DFT results

At the r²SCAN+rVV10 level, rhombohedral Bi4Cu2Te in R-3m shows a volume per atom of 30 Å^3/atom.